Computed values

With HSE06, we obtain for Ta4CP (C2/m) a density of states within about 0.2 eV of the Fermi level of 0.329 states/eV per atom. Calculations on BaZrSb2O8 (No. 164) with LDA yield an energy of formation of -2.32 eV/atom.